Simulation summary

Formula, Symmetry, Theory, Remark, Energy of formation [eV/atom]
NiInGe, F-43m, r2SCAN meta-GGA, -, -0.13
CdGaAsSe, R3m, DFT-LDA, -, -0.39
IrCu2Al, F-43m, PET-OMat-S (machine-learned potential), -, -0.32
Mg₂GeO₄, Imma, HSE06 hybrid DFT, doubtful: it includes the strain energy of another functional's geometry, -2.43
SrMg₂Au, Cmcm, DFT (PBEsol), -, -0.48
Sc₄SiGe₃, Cm, DFT (PBEsol), -, -0.91
ZrTa₂Al₄, I4/mmm, r2SCAN meta-GGA, -, -0.42
Y₂La₂O, P4/mmm, r2SCAN meta-GGA, -, -1.17